{"formula": "Cu3SbS4", "sg": "Pmn21", "case": "Rh substituting for Cu (site 2 of 2), 1 in 12", "xc": "r²SCAN", "lattice constant a [Å]": 7.518, "lattice constant b [Å]": 6.565, "lattice constant c [Å]": 6.336, "mean distance from the doped site to its 4 nearest neighbours [Å]": 2.258, "change in volume per atom [%]": 0.987}
{"formula": "manganese aluminum (MnAl)", "sg": "P4/mmm", "case": "Hf at the Mn position, on 1 of 16 sublattice sites", "xc": "PBEsol", "lattice constant a [Å]": 2.733, "lattice constant c [Å]": 3.518, "mean distance from the doped site to its 12 nearest neighbours [Å]": 2.737, "change in volume per atom [%]": 3.144}